DFT results

Compound	System	Method	Remark	Result
T-phase (P42/nmc) HfO2 (110) film with 6 layers of metal ions and vacuum on both sides	hkl for a 3.6 × 3.6 × 5.2 Å cell, 2 O_ads (peroxo) per 26 Å² cell per side	r2SCAN+rVV10	not checked against measurements; the k-mesh can miss a band edge	ionization energy averaged over both surfaces 7.20 eV; depth of the conduction band minimum below the vacuum level, averaged over both faces 3.73 eV; calculated electronic band gap (counting any surface states) 3.47 eV
free-standing ZrO2 slab (parent phase: polar orthorhombic Pca21, orientation: (111), cation layers: 8)	polar c axis, bare surfaces	r2SCAN+rVV10	not checked against measurements; the k-mesh can miss a band edge	ionization energy at the positive polar face 4.62 eV; IP on the negative side of the polarization 7.17 eV; P+ surface electron affinity 2.85 eV; electron affinity (negative polarization face) 5.40 eV; calculated electronic band gap (counting any surface states) 1.77 eV
T-phase (P42/nmc) Hf0.5Zr0.5O2 (001) film with 2 layers of metal ions and vacuum on both sides	indexed on a 3.6 × 3.6 × 5.2 Å cell, Hf and Zr in alternate planes, in-plane lattice relaxed, with areas as cut, bare, held to its symmetry	HSE06 on r2SCAN+rVV10 geometries	not checked against measurements; keeps its phase only while its symmetry is held; the k-mesh can miss a band edge	ionization energy averaged over both surfaces 9.44 eV; depth of the conduction band minimum below the vacuum level, averaged over both faces 2.97 eV; calculated electronic band gap (counting any surface states) 6.47 eV